| Formula | Method | Spacing [Å] |
|---|---|---|
| interface between Ta(110) and B-terminated HfB2(0001) | r²SCAN+rVV10 | 1.71 |
| interface between RuAl(110) and CoSi2(111) | r²SCAN+rVV10 | 1.94 |
| interface between Ir(111) and CaO(110) | r²SCAN+rVV10 | 2.34 |
| interface between Pt(111) and layered boron nitride-structured BN(0001) | r²SCAN+rVV10 | 3.23 |
| interface between Ru(0001) and Sc2Si2O7(111) | r²SCAN+rVV10 | 2.05 |
| interface between Cr(110) and baddeleyite-structured HfO2(111) | r²SCAN+rVV10 | 1.54 |
| interface between Cr(110) and ScN(001) | r²SCAN+rVV10 | 1.60 |
| interface between Ir(111) and Li2O(110) | r²SCAN+rVV10 | 2.40 |
| Au(111) on HfO2(−111) (baddeleyite structure) | r²SCAN+rVV10 | 2.09 |
| interface between CuAu(101) and anatase-structured TiO2(001) | r²SCAN+rVV10 | 1.59 |
| interface between Sc(0001) and NiSi2(110) | r²SCAN+rVV10 | 2.17 |
| Pd(001) on Pb-ended PbTiO3(100) (tetragonal perovskite structure) | r²SCAN+rVV10 | 2.29 |
| V(110) on Ta2O5(110) (B-type pentoxide structure) | r²SCAN+rVV10 | 1.09 |
| TiN(001) on SiO2(111) (α-cristobalite structure) | r²SCAN+rVV10 | 2.04 |
| interface between TiAl(101) and RuB2(210) | r²SCAN+rVV10 | 1.35 |
| interface between Fe(110) and Ta-terminated Ta2N(0001) | r²SCAN+rVV10 | 2.16 |
| interface between Nb(110) and CaO(001) | r²SCAN+rVV10 | 2.56 |
| interface between Y(0001) and ε-TaN-structured TaN(10−11) | r²SCAN+rVV10 | 1.42 |
| interface between Co(0001) and ZrSiO4(100) | r²SCAN+rVV10 | 1.83 |
| interface between Ir(001) and Sn-terminated SrSnO3(010) | r²SCAN+rVV10 | 1.61 |
| interface between Ru(0001) and N-terminated Ta2N(0001) | r²SCAN+rVV10 | 1.51 |
| interface between Ir(001) and AlN(11−20) | r²SCAN+rVV10 | 2.08 |
| interface between Mg(0001) and baddeleyite-structured HfO2(−111) | r²SCAN+rVV10 | 1.57 |
| interface between TiAl(101) and PtCoO2(01−12) | r²SCAN+rVV10 | 1.60 |
| Y(0001) on V-ended VB2(0001) (aluminium diboride structure) | r²SCAN+rVV10 | 2.56 |
| Ag(001) on ZrO2(101) (tetragonal zirconia structure) | r²SCAN+rVV10 | 2.15 |
| Rh(111) on HfO2(100) (polar orthorhombic hafnia structure) | r²SCAN+rVV10 | 1.64 |
| interface between Ni(001) and LaOCl(001) | r²SCAN+rVV10 | 2.04 |
| interface between Bi(0001) and MgSiN2(010) | r²SCAN+rVV10 | 2.64 |
| Cu(111) on AlF3(01−12) (rhombohedral trifluoride structure) | r²SCAN+rVV10 | 2.16 |
| interface between Rh(001) and LaAlO3(11−20) | r²SCAN+rVV10 | 1.75 |
| interface between Rh(111) and TiAl-terminated Ti3AlC(111) | r²SCAN+rVV10 | 2.02 |